monoclinic LiInI4 (lithium tetraiodoindate) (P2_1/c), (10-3) facet
functional: r²SCAN+rVV10
remark: perhaps lowered by a distortion
surface energy σ: 0.15 J/m²

triclinic yttrium manganese oxide (Y3MnO6) (P1)
functional: r²SCAN+U
formation energy from the elements: -3.38 eV/atom

monoclinic copper mercury fluoride (CuHgF7) (C2/c)
functional: hybrid DFT (HSE06)
computed E_g^dir: 2.70 eV

Sc2SiSe5 (Fddd)
functional: r²SCAN+rVV10
computed E_g^dir: 1.46 eV

PtSe2 (R-3m)
functional: r²SCAN+rVV10
computed E_g^dir: 0.91 eV

monoclinic gallium hafnium nitride (GaHfN2) (C2/m)
functional: DFT (r2SCAN)
atomic volume: 12.8 A^3/atom

monoclinic lutetium molybdenum oxide (Lu2MoO5) (C2/m)
functional: DFT (r2SCAN)
density: 8.65 g/cc
energy above the convex hull of competing phases: 8 meV per atom
cohesive energy: 6.78 eV/atom

triclinic iron oxide (Fe7O8) (P-1)
functional: r²SCAN+U
atomic volume: 10.6 A^3/atom